Simulation summary

Ba2Mn2O5 (Cmcm) by r²SCAN+U => shear modulus μ 62 GPa, tensile modulus 153 GPa
Bi2Sn3Se6 (#166) by r²SCAN+rVV10 => shear modulus μ 25 GPa, tensile modulus 62 GPa
YBiV2O8 (#119) by r2SCAN => shear modulus μ 45 GPa, tensile modulus 121 GPa
La3ScS6 (#148) by r²SCAN+rVV10 => shear modulus μ 18 GPa, tensile modulus 50 GPa